Computed values

P2Te3 (P21/c) by r2SCAN+rVV10 → incompressibility 19 GPa
Nd3Zn2Cl2 (No. 139) by r2SCAN+rVV10 → incompressibility 60 GPa